orthorhombic InGa₃PBi₃ [Pmm2, No. 25] by PET-OMat-S (machine-learned potential) → bulk modulus 38 GPa
orthorhombic Ag₂PbSTe₂ [Cmc2₁, No. 36] by PET-OMat-S (machine-learned potential) → bulk modulus 37 GPa
cubic LiTaRuPb [F4̄3m, No. 216] by PET-MAD-S 1.6+D3(BJ) (machine-learned potential) → bulk modulus 186 GPa
HgRh2NiC [P4/mmm] by MACE-MPA-0 (machine-learned potential) → bulk modulus 206 GPa
trigonal LiNaGeF₆ [P312, No. 149] by DFT-PBEsol → bulk modulus 34 GPa
HgGa4As4S [R3m] by MACE-MPA-0 (machine-learned potential) → bulk modulus 59 GPa
PtPbF6 [R-3] by PET-OMat-S (machine-learned potential) → bulk modulus 12 GPa
orthorhombic Sn₂PbSiO₈ [Cmmm, No. 65] by DFT-r2SCAN → bulk modulus 209 GPa
tetragonal CoPt₂Pd [P4/mmm, No. 123] by DFT-PBEsol → bulk modulus 249 GPa
cubic K₃SeO₄H [P4̄3m, No. 215] by SG4 → bulk modulus 24 GPa
monoclinic K₂C₄N₄IBr [C2/m, No. 12] by PET-OMAD-S (machine-learned potential) → bulk modulus 11 GPa
hexagonal Cd₄Pd₂GaAl [P6̄m2, No. 187] by DFT-PBEsol → bulk modulus 104 GPa